DFT results

rhombohedral CsAlSbH (No. 160) | r2SCAN+rVV10 | me* (∥ ab) 0.31 m₀ | electron effective mass along the c axis 1.8 m₀